an isolated neutral He–Kr atom pair (zero of energy at infinitely separated atoms, lowest electronic state obtained) was studied in scalar-relativistic LDA (remark: the same calculation in r2SCAN missed its lab check on noble gases' repulsion below 80 eV), where its interaction energy at a separation of 2.2 Å equals 0.322 eV, its interaction energy at a separation of 2.4 Å equals 0.119 eV, its interaction energy at a separation of 2.6 Å equals 0.031 eV, its interaction energy at a separation of 2.8 Å equals -0.003 eV and its interaction energy at a separation of 3 Å equals -0.013 eV. Within scalar-relativistic r2SCAN, an isolated neutral Ca–Ti atom pair (zero of energy at infinitely separated atoms, lowest electronic state obtained) (remark: not checked against measurements; r2SCAN's free Ti atom has a configuration that isn't the lowest in CCSD(T)) is found to have an interaction energy at a separation of 2.4 Å of -0.389 eV. Within scalar-relativistic PBE0, an isolated neutral Se–In atom pair (zero of energy at infinitely separated atoms, lowest electronic state obtained) (remark: not checked against measurements) is found to have an interaction energy at a separation of 0.8 Å of 498.2 eV, an interaction energy at a separation of 0.9 Å of 303.8 eV, an interaction energy at a separation of 1 Å of 186.7 eV, an interaction energy at a separation of 1.1 Å of 117.0 eV, an interaction energy at a separation of 1.2 Å of 74.57 eV and an interaction energy at a separation of 1.3 Å of 47.92 eV. an isolated neutral N–Cd atom pair (zero of energy at infinitely separated atoms, lowest electronic state obtained) was studied in scalar-relativistic PBE0 (remark: not checked against measurements), where its interaction energy at a separation of 0.15 Å equals 10997.5 eV, its interaction energy at a separation of 0.2 Å equals 6427.1 eV, its interaction energy at a separation of 0.25 Å equals 4004.8 eV, its interaction energy at a separation of 0.3 Å equals 2617.1 eV, its interaction energy at a separation of 0.35 Å equals 1793.3 eV and its interaction energy at a separation of 0.4 Å equals 1282.1 eV. an isolated pair of neutral Se and Zr atoms (lowest electronic state found, relative to the separate atoms) was studied in scalar-relativistic Hartree-Fock (remark: not checked against measurements), where its interaction energy at a separation of 2.2 Å equals -2.507 eV. Within scalar-relativistic LDA, an isolated neutral Co–Ni atom pair (zero of energy at infinitely separated atoms, lowest electronic state obtained) (remark: not checked against measurements) is found to have an interaction energy at a separation of 1.2 Å of 20.58 eV, an interaction energy at a separation of 1.3 Å of 10.46 eV, an interaction energy at a separation of 1.4 Å of 4.319 eV, an interaction energy at a separation of 1.5 Å of 0.632 eV, an interaction energy at a separation of 1.6 Å of -1.527 eV and an interaction energy at a separation of 1.8 Å of -3.361 eV. an isolated neutral Ba–Au atom pair (zero of energy at infinitely separated atoms, lowest electronic state obtained) was studied in scalar-relativistic ωB97M-V (remark: not checked against measurements), where its interaction energy at a separation of 1.5 Å equals 38.72 eV, its interaction energy at a separation of 1.6 Å equals 25.07 eV, its interaction energy at a separation of 1.8 Å equals 10.16 eV, its interaction energy at a separation of 2 Å equals 3.365 eV, its interaction energy at a separation of 2.2 Å equals 0.180 eV and its interaction energy at a separation of 2.4 Å equals -1.347 eV. Within scalar-relativistic Hartree-Fock, an isolated neutral Be–S atom pair (zero of energy at infinitely separated atoms, lowest electronic state obtained) (remark: not checked against measurements) is found to have an interaction energy at a separation of 1.3 Å of 3.580 eV, an interaction energy at a separation of 1.4 Å of 0.932 eV and an interaction energy at a separation of 1.5 Å of -0.606 eV. an isolated neutral Zr–In atom pair (zero of energy at infinitely separated atoms, lowest electronic state obtained) was studied in scalar-relativistic Hartree-Fock (remark: not checked against measurements), where its interaction energy at a separation of 0.7 Å equals 981.8 eV, its interaction energy at a separation of 0.8 Å equals 584.3 eV, its interaction energy at a separation of 0.9 Å equals 357.8 eV, its interaction energy at a separation of 1 Å equals 228.3 eV, its interaction energy at a separation of 1.1 Å equals 150.9 eV and its interaction energy at a separation of 1.2 Å equals 102.2 eV. an isolated neutral Ca–Br atom pair (zero of energy at infinitely separated atoms, lowest electronic state obtained) was studied in scalar-relativistic LDA (remark: not checked against measurements), where its interaction energy at a separation of 0.25 Å equals 7657.5 eV, its interaction energy at a separation of 0.3 Å equals 4987.7 eV, its interaction energy at a separation of 0.35 Å equals 3443.6 eV, its interaction energy at a separation of 0.4 Å equals 2472.2 eV, its interaction energy at a separation of 0.45 Å equals 1755.1 eV and its interaction energy at a separation of 0.5 Å equals 1264.4 eV. Within scalar-relativistic r2SCAN, an isolated neutral N–In atom pair (zero of energy at infinitely separated atoms, lowest electronic state obtained) (remark: not checked against measurements) is found to have an interaction energy at a separation of 0.15 Å of 11212.8 eV, an interaction energy at a separation of 0.2 Å of 6541.4 eV, an interaction energy at a separation of 0.25 Å of 4067.2 eV, an interaction energy at a separation of 0.3 Å of 2660.3 eV, an interaction energy at a separation of 0.35 Å of 1829.3 eV and an interaction energy at a separation of 0.4 Å of 1312.4 eV. an isolated pair of neutral Sc and Pb atoms (lowest electronic state found, relative to the separate atoms) was studied in scalar-relativistic r2SCAN (remark: not checked against measurements), where its interaction energy at a separation of 0.3 Å equals 9727.0 eV, its interaction energy at a separation of 0.35 Å equals 6532.5 eV, its interaction energy at a separation of 0.4 Å equals 4494.0 eV, its interaction energy at a separation of 0.45 Å equals 3182.1 eV, its interaction energy at a separation of 0.5 Å equals 2322.1 eV and its interaction energy at a separation of 0.6 Å equals 1311.3 eV. an isolated pair of neutral N and Ga atoms (lowest electronic state found, relative to the separate atoms) was studied in scalar-relativistic CCSD(T) (remark: not checked against measurements), where its interaction energy at a separation of 0.4 Å equals 861.3 eV, its interaction energy at a separation of 0.45 Å equals 603.3 eV, its interaction energy at a separation of 0.5 Å equals 431.0 eV, its interaction energy at a separation of 0.6 Å equals 233.7 eV, its interaction energy at a separation of 0.7 Å equals 135.3 eV and its interaction energy at a separation of 0.8 Å equals 81.55 eV. Within scalar-relativistic r2SCAN, an isolated neutral Fe–W atom pair (zero of energy at infinitely separated atoms, lowest electronic state obtained) (remark: not checked against measurements; lacks spin-orbit coupling, which matters here) is found to have an interaction energy at a separation of 1.6 Å of 1.490 eV, an interaction energy at a separation of 1.8 Å of -1.124 eV and an interaction energy at a separation of 2 Å of -1.814 eV. an isolated neutral Fe–Sb atom pair (zero of energy at infinitely separated atoms, lowest electronic state obtained) was studied in scalar-relativistic ωB97M-V (remark: not checked against measurements), where its interaction energy at a separation of 0.7 Å equals 633.8 eV, its interaction energy at a separation of 0.8 Å equals 391.5 eV, its interaction energy at a separation of 0.9 Å equals 251.0 eV, its interaction energy at a separation of 1 Å equals 162.2 eV, its interaction energy at a separation of 1.1 Å equals 104.1 eV and its interaction energy at a separation of 1.2 Å equals 67.26 eV. Within scalar-relativistic PBE0, an isolated neutral Cl–Ga atom pair (zero of energy at infinitely separated atoms, lowest electronic state obtained) (remark: not checked against measurements) is found to have an interaction energy at a separation of 0.5 Å of 1028.2 eV, an interaction energy at a separation of 0.6 Å of 561.7 eV, an interaction energy at a separation of 0.7 Å of 316.1 eV, an interaction energy at a separation of 0.8 Å of 189.7 eV, an interaction energy at a separation of 0.9 Å of 119.9 eV and an interaction energy at a separation of 1 Å of 77.85 eV. Within scalar-relativistic r2SCAN, an isolated pair of neutral La and Bi atoms (lowest electronic state found, relative to the separate atoms) (remark: not checked against measurements; r2SCAN's free La atom has a configuration that isn't the lowest in CCSD(T); lacks spin-orbit coupling, which matters here) is found to have an interaction energy at a separation of 1.2 Å of 175.6 eV, an interaction energy at a separation of 1.3 Å of 121.0 eV, an interaction energy at a separation of 1.4 Å of 84.51 eV, an interaction energy at a separation of 1.5 Å of 59.27 eV, an interaction energy at a separation of 1.6 Å of 41.35 eV and an interaction energy at a separation of 1.8 Å of 19.41 eV. Within scalar-relativistic PBE0, an isolated pair of neutral Ga and Re atoms (lowest electronic state found, relative to the separate atoms) (remark: not checked against measurements) is found to have an interaction energy at a separation of 0.8 Å of 458.0 eV and an interaction energy at a separation of 0.9 Å of 276.6 eV. Within scalar-relativistic MP2, an isolated neutral Al–Ge atom pair (zero of energy at infinitely separated atoms, lowest electronic state obtained) (remark: not checked against measurements) is found to have an interaction energy at a separation of 0.2 Å of 7956.9 eV, an interaction energy at a separation of 0.25 Å of 4997.3 eV, an interaction energy at a separation of 0.3 Å of 3268.9 eV, an interaction energy at a separation of 0.35 Å of 2210.5 eV, an interaction energy at a separation of 0.4 Å of 1542.4 eV and an interaction energy at a separation of 0.45 Å of 1112.9 eV. an isolated pair of neutral Hf atoms (lowest electronic state found, relative to the separate atoms) was studied in scalar-relativistic r2SCAN (remark: not checked against measurements; lacks spin-orbit coupling, which matters here), where its interaction energy at a separation of 1.1 Å equals 153.8 eV, its interaction energy at a separation of 1.2 Å equals 94.87 eV, its interaction energy at a separation of 1.3 Å equals 59.20 eV, its interaction energy at a separation of 1.4 Å equals 36.40 eV, its interaction energy at a separation of 1.5 Å equals 21.73 eV and its interaction energy at a separation of 1.6 Å equals 12.49 eV. a neutral Mg atom interacting with a second neutral Mg atom in vacuum (zero of energy at infinitely separated atoms, lowest electronic state obtained) was studied in scalar-relativistic MP2 (remark: not checked against measurements), where its interaction energy at a separation of 1.4 Å equals 12.51 eV, its interaction energy at a separation of 1.5 Å equals 10.00 eV, its interaction energy at a separation of 1.6 Å equals 8.069 eV, its interaction energy at a separation of 1.8 Å equals 5.310 eV, its interaction energy at a separation of 2 Å equals 3.416 eV and its interaction energy at a separation of 2.2 Å equals 2.036 eV. an isolated pair of neutral Be and Sn atoms (lowest electronic state found, relative to the separate atoms) was studied in scalar-relativistic PBE0 (remark: not checked against measurements), where its interaction energy at a separation of 0.4 Å equals 812.0 eV, its interaction energy at a separation of 0.45 Å equals 600.9 eV, its interaction energy at a separation of 0.5 Å equals 457.9 eV, its interaction energy at a separation of 0.6 Å equals 274.4 eV, its interaction energy at a separation of 0.7 Å equals 165.0 eV and its interaction energy at a separation of 0.8 Å equals 101.8 eV. Within scalar-relativistic Hartree-Fock, an isolated neutral Ag–Cs atom pair (zero of energy at infinitely separated atoms, lowest electronic state obtained) (remark: not checked against measurements) is found to have an interaction energy at a separation of 1.4 Å of 53.90 eV, an interaction energy at a separation of 1.5 Å of 36.66 eV, an interaction energy at a separation of 1.6 Å of 25.24 eV, an interaction energy at a separation of 1.8 Å of 12.38 eV, an interaction energy at a separation of 2 Å of 6.357 eV and an interaction energy at a separation of 2.2 Å of 3.382 eV. an isolated neutral Sr–Pb atom pair (zero of energy at infinitely separated atoms, lowest electronic state obtained) was studied in scalar-relativistic CCSD(T) (remark: not checked against measurements; lacks spin-orbit coupling, which matters here), where its interaction energy at a separation of 1.8 Å equals 15.21 eV, its interaction energy at a separation of 2 Å equals 7.754 eV, its interaction energy at a separation of 2.2 Å equals 3.940 eV, its interaction energy at a separation of 2.4 Å equals 1.642 eV, its interaction energy at a separation of 2.6 Å equals 0.179 eV and its interaction energy at a separation of 2.8 Å equals -0.579 eV. an isolated neutral Rh–I atom pair (zero of energy at infinitely separated atoms, lowest electronic state obtained) was studied in scalar-relativistic r2SCAN (remark: not checked against measurements), where its interaction energy at a separation of 0.8 Å equals 660.3 eV, its interaction energy at a separation of 0.9 Å equals 416.4 eV, its interaction energy at a separation of 1 Å equals 268.5 eV, its interaction energy at a separation of 1.1 Å equals 173.0 eV, its interaction energy at a separation of 1.2 Å equals 111.0 eV and its interaction energy at a separation of 1.3 Å equals 71.19 eV. Within scalar-relativistic ωB97M-V, an isolated neutral C–Sb atom pair (zero of energy at infinitely separated atoms, lowest electronic state obtained) (remark: not checked against measurements; the basis may hold a barely bound electron too tightly) is found to have an interaction energy at a separation of 0.15 Å of 10050.6 eV. an isolated pair of neutral Cl and Kr atoms (lowest electronic state found, relative to the separate atoms) was studied in scalar-relativistic r2SCAN (remark: not checked against measurements), where its interaction energy at a separation of 1.8 Å equals 6.166 eV, its interaction energy at a separation of 2 Å equals 2.821 eV, its interaction energy at a separation of 2.2 Å equals 1.170 eV, its interaction energy at a separation of 2.4 Å equals 0.404 eV, its interaction energy at a separation of 2.6 Å equals 0.078 eV and its interaction energy at a separation of 2.8 Å equals -0.043 eV. an isolated pair of neutral Kr and Os atoms (lowest electronic state found, relative to the separate atoms) was studied in scalar-relativistic LDA (remark: not checked against measurements), where its interaction energy at a separation of 0.8 Å equals 571.1 eV, its interaction energy at a separation of 0.9 Å equals 353.2 eV and its interaction energy at a separation of 1 Å equals 221.5 eV. Within scalar-relativistic r2SCAN, an isolated neutral Cl–Tl atom pair (zero of energy at infinitely separated atoms, lowest electronic state obtained) (remark: not checked against measurements; lacks spin-orbit coupling, which matters here) is found to have an interaction energy at a separation of 1.6 Å of 10.32 eV, an interaction energy at a separation of 1.8 Å of 1.733 eV, an interaction energy at a separation of 2 Å of -2.200 eV and an interaction energy at a separation of 2.2 Å of -3.869 eV. Within scalar-relativistic LDA, an isolated neutral Kr–W atom pair (zero of energy at infinitely separated atoms, lowest electronic state obtained) (remark: not checked against measurements; lacks spin-orbit coupling, which matters here) is found to have an interaction energy at a separation of 1.8 Å of 7.136 eV, an interaction energy at a separation of 2 Å of 2.843 eV, an interaction energy at a separation of 2.2 Å of 1.160 eV, an interaction energy at a separation of 2.4 Å of 0.557 eV, an interaction energy at a separation of 2.6 Å of 0.137 eV and an interaction energy at a separation of 2.8 Å of -0.040 eV. an isolated neutral Na–Fe atom pair (zero of energy at infinitely separated atoms, lowest electronic state obtained) was studied in scalar-relativistic LDA (remark: not checked against measurements), where its interaction energy at a separation of 0.45 Å equals 780.7 eV, its interaction energy at a separation of 0.5 Å equals 564.6 eV, its interaction energy at a separation of 0.6 Å equals 318.2 eV, its interaction energy at a separation of 0.7 Å equals 194.4 eV, its interaction energy at a separation of 0.8 Å equals 123.6 eV and its interaction energy at a separation of 0.9 Å equals 78.10 eV. an isolated neutral Li–Cd atom pair (zero of energy at infinitely separated atoms, lowest electronic state obtained) was studied in scalar-relativistic MP2 (remark: not checked against measurements), where its interaction energy at a separation of 0.1 Å equals 9664.7 eV, its interaction energy at a separation of 0.125 Å equals 6658.6 eV, its interaction energy at a separation of 0.15 Å equals 4836.9 eV, its interaction energy at a separation of 0.2 Å equals 2866.2 eV, its interaction energy at a separation of 0.25 Å equals 1854.7 eV and its interaction energy at a separation of 0.3 Å equals 1239.7 eV.